First-principles data

HfZrSn3S5Se5 (space group P3m1) was studied in PET-OMat-S+D3(BJ) (machine-learned potential), where its atomic volume equals 24 Å3/atom. Within PBEsol, Hf2ZrTiO8 (space group Pmm2) (at p = 4.5 GPa) is found to have an atomic volume of 10 Å3/atom. TaO2F (space group P4/mmm) (-3.6% axial strain in the [001] direction) was studied in PBE, where its atomic volume equals 15 Å3/atom. GaAl6P7 (space group R3m) was studied in PBEsol, where its me* equals 0.33 m_0. Within r2SCAN, a sheet of Sn3S5Se (remark: doubtful) is found to have a valence band maximum below the vacuum level of 6.8 eV. GeSSe (space group P-3m1) was studied in PBE+D3(BJ), where its min. optical phonon freq. at Γ (imag. as negative) equals 28.74 cm-1. Within PBEsol, InGa2BN4 (space group P3m1) is found to have a min. optical phonon freq. at Γ (imag. as negative) of 70.07 cm-1. Within PBEsol0, Al4Se3S (space group P3m1) is found to have a calculated minimum vertical band gap of 3.688 eV. Within MACE-MPA-0 (machine-learned potential), ZrWSn2S8 (space group C2/m) is found to have an arithmetic mean of the Voigt and Reuss shear moduli of 23.75 GPa, an aggregate Young's modulus Y (VRH) of 58.97 GPa, a Poisson's ratio (Hill) of 0.241, a longitudinal sound speed in the polycrystalline material of 3.905 km/s, a polycrystalline transverse sound velocity of 2.280 km/s and a ΘD (elastic) of 263.6 K. wurtzite CdS (space group P63mc) (+0.75% biaxial strain in the (0001) plane) was studied in Stillinger-Weber (force field), where its elastic strain energy equals 1.196 meV per atom and its average in-plane stress (σxx + σyy)/2 (tensile > 0) equals 1.016 GPa. Within PBE, SrSnTi2O6 (space group Amm2) is found to have a formation energy per atom of -2.7 eV per atom. Within revTPSS, K2NiF4-type Sr2TiO4 (+1% axial strain in the [100] direction) is found to have a calculated minimum vertical band gap of 2.258 eV. Mo4S5SeTe2 (space group Cm) was studied in PBE, where its calculated minimum vertical band gap equals 0.732 eV. Fe2Co3Ni3 (space group P4mm) (+0.5% uniaxial strain along [001]) was studied in PBEsol, where its magnetization M equals 1.5 μB/atom. Within r2SCAN, Pb2ZrTaO6 (space group P4/mmm) (biaxial ε∥ = -1.5%, (001) plane) is found to have a DOS near EF (about ±0.2 eV) of 0.434 states/eV per atom, an elastic strain energy of 8.161 meV per atom and an average in-plane stress (σxx + σyy)/2 (tensile > 0) of -6.107 GPa. NiCoO2 (space group R-3m) was studied in LDA, where its avg. Fermi velocity vF equals 2.027 10⁵ m/s.